First-principles data

* MgBa2O3(010) slab in C2/c: the study of adsorption in HSE06+D4 (starting from r2SCAN's structures) adsorption energy of fluorine from HSE06 with the D4 dispersion correction 0.192 eV
* rocksalt CaO(110) slab: the study of adsorption in HSE06+D4 (starting from r2SCAN's structures) adsorption energy of fluorine from HSE06 with the D4 dispersion correction 0.448 eV
* Hf4Ca3SrO12(100) slab in Pm, slab: large: the study of adsorption in HSE06+D4 (starting from r2SCAN's structures) (remark: on one of two sides that nearly tie) adsorption energy of fluorine from HSE06 with the D4 dispersion correction 0.611 eV
* high-temperature hexagonal Al2BaO4(0001) slab: the study of adsorption in HSE06+D4 (starting from r2SCAN's structures) adsorption energy of fluorine from HSE06 with the D4 dispersion correction -0.936 eV